Crystal, Space group, Case, Functional, Result
Sc4TiO8, C2/m, "+1.5% biaxial strain in the (010) plane, other dimensions held", DFT (r2SCAN), mean nearest-neighbour (NN) spacing 2.011 Å; shortest O–X distance (X in the first shell) 1.995 Å; longest center-to-vertex distance in the O coordination polyhedron 2.418 Å
B2 CoAl, Pm-3m, +1.5% shear strain between [001] and [110], DFT (r2SCAN), mean nearest-neighbour (NN) spacing 2.428 Å; shortest Al–X distance (X in the first shell) 2.428 Å; longest center-to-vertex distance in the Al coordination polyhedron 2.462 Å
Ga₃PAsSb, Cm, constrained to the Al₃PAsSb lattice, DFT (r2SCAN), mean nearest-neighbour (NN) spacing 2.438 Å; ⟨d⟩ from the Ga site to its 4 NNs 2.502 Å
Sc₂FeRuIn₂, Amm2, +3.6% axial strain along [100] at fixed cross-section, hybrid DFT (HSE06), mean nearest-neighbour (NN) spacing 2.735 Å; shortest Ru–X distance (X in the first shell) 2.701 Å; longest center-to-vertex distance in the Ru coordination polyhedron 2.874 Å
Hf2SnS4Se2, P-3m1, +1.8% shear strain between [0001] and [1-100], HSE06+D3, mean nearest-neighbour (NN) spacing 2.585 Å; shortest Hf–X distance (X in the first shell) 2.546 Å; longest center-to-vertex distance in the Hf coordination polyhedron 2.548 Å
RuCoNiAl₃, P4mm, "(001) in-plane biaxial strain of +2%, no out-of-plane cell relaxation", DFT (r2SCAN), mean nearest-neighbour (NN) spacing 2.529 Å; shortest Al–X distance (X in the first shell) 2.498 Å; longest center-to-vertex distance in the Al coordination polyhedron 2.987 Å
Zn₃SSeTe, Cm, shear strain of +1.12% between the [001] and [010] directions, DFT (r2SCAN), mean nearest-neighbour (NN) spacing 2.410 Å; shortest Se–X distance (X in the first shell) 2.459 Å; longest center-to-vertex distance in the Se coordination polyhedron 2.473 Å
SnNI, P4/nmm, constrained to the CeNI lattice, rVV10, mean nearest-neighbour (NN) spacing 2.685 Å; ⟨d⟩ from the Sn site to its 4 NNs 2.234 Å
K2YBiS4, P2/m, "+2.25% uniaxial strain along [100], other dimensions held", hybrid DFT (HSE06), mean nearest-neighbour (NN) spacing 2.901 Å; shortest Y–X distance (X in the first shell) 2.780 Å; longest center-to-vertex distance in the Y coordination polyhedron 2.795 Å
Hf₂TiSe₆, R3̄, "(0001) in-plane biaxial strain of +3%, no out-of-plane cell relaxation", r²SCAN+D3(BJ), mean nearest-neighbour (NN) spacing 2.621 Å; shortest Ti–X distance (X in the first shell) 2.604 Å; longest center-to-vertex distance in the Ti coordination polyhedron 2.604 Å
Sr₂ScAgO₄, P4/mmm, constrained to the Ba₂ScAgO₄ lattice, hybrid DFT (HSE06), mean nearest-neighbour (NN) spacing 2.204 Å; ⟨d⟩ from the Sr site to its 8 NNs 2.815 Å
YNi₂Al, P6₃/mmc, constrained to the ScNi₂Al lattice, DFT (r2SCAN), mean nearest-neighbour (NN) spacing 2.469 Å; ⟨d⟩ from the Y site to its 8 NNs 2.706 Å
HgZnS2, Pna21, "+2% biaxial strain in the (001) plane, other dimensions held", hybrid DFT (HSE06), mean nearest-neighbour (NN) spacing 2.436 Å; shortest Zn–X distance (X in the first shell) 2.382 Å; longest center-to-vertex distance in the Zn coordination polyhedron 2.397 Å
Cs₂SiP₂, Ibam, constrained to the Cs₂GeP₂ lattice, DFT (r2SCAN), mean nearest-neighbour (NN) spacing 2.825 Å; ⟨d⟩ from the Si site to its 4 NNs 2.307 Å
Sn₇Se₅Te₂, R3̄m, constrained to the Pb₇Se₅Te₂ lattice, DFT (r2SCAN), mean nearest-neighbour (NN) spacing 3.127 Å; ⟨d⟩ from the Sn site to its 6 NNs 3.140 Å
Pt₃Cd, Cmmm, constrained to the Pt₃In lattice, DFT (r2SCAN), mean nearest-neighbour (NN) spacing 2.809 Å; ⟨d⟩ from the Cd site to its 12 NNs 2.855 Å